Simulation summary

## tetragonal FeMnTi2 (space group P4/mmm, tetragonal), +1.5% biaxial strain in the (001) plane
DFT-PBE results
lowest Γ-point phonon frequency excluding acoustic modes (imaginary reported as negative): 151.8 1/cm

## trigonal Cd6S3SeTe2 (space group P31m, trigonal)
PET-OMAD-S (machine-learned potential) results
lowest Γ-point phonon frequency excluding acoustic modes (imaginary reported as negative): 30.03 1/cm

## trigonal As2In3P (space group P3m1, trigonal)
MACE-MPA-0 (machine-learned potential) results
lowest Γ-point phonon frequency excluding acoustic modes (imaginary reported as negative): 41.45 1/cm

## quartz (O2Si) (space group P3221, trigonal)
BKS (force field) results
lowest Γ-point phonon frequency excluding acoustic modes (imaginary reported as negative): 168.9 1/cm